Task: estimate the r2SCAN+rVV10 result for VTe5 (Cmcm).
Answer: DOS at EF 0.12 per eV per atom

Q: What does DFT-r2SCAN give for FeNi2 (Pnma, No. 62)?
A: The DOS at EF is 0.55 per eV per atom.